Computed values

* orthorhombic Ho$_{3}$Cu$_{6}$Sn$_{5}$ (Immm): r²SCAN shear modulus 52 GPa, Young's modulus 133 GPa
* rhombohedral Sn$_{5}$SbTe$_{4}$ (R$\bar{3}$m): r2SCAN+rVV10 shear modulus 25 GPa, Young's modulus 64 GPa
* orthorhombic HoPtGe (Pnma): r²SCAN shear modulus 61 GPa, Young's modulus 158 GPa
* tetragonal Ti$_{5}$SiSb$_{2}$ (I4/mcm): r²SCAN shear modulus 72 GPa, Young's modulus 183 GPa
* monoclinic Ca$_{5}$Si$_{2}$N$_{6}$ (C2/c): r²SCAN shear modulus 52 GPa, Young's modulus 135 GPa
* ScAu (Pm-3m): r²SCAN shear modulus 42 GPa, Young's modulus 113 GPa
* Zr3AlC2 MAX phase (P63/mmc): r²SCAN shear modulus 113 GPa, Young's modulus 271 GPa
* FeCo5Ga4 (R-3m): r²SCAN shear modulus 96 GPa, Young's modulus 247 GPa